DFT results

Crystal & System & Functional & Remark & Transition-state energy relative to the isolated neutral dangling bond and gas-phase NH₃ [eV] \\
\hline
a Ge dangling bond (backed by two Si and one Ge) near the interface of SiO2 on relaxed Si0.25Ge0.75(001) & 1.4 Å into the Si0.25Ge0.75 from interface 1, total charge 0, reaction: Ge• + NH3 → Ge-NH2 + H & RPBE & one path at one site in one model; the released atom ends up bonded, not free; an end point may not be fully relaxed; not checked against measurements & 2.39 \\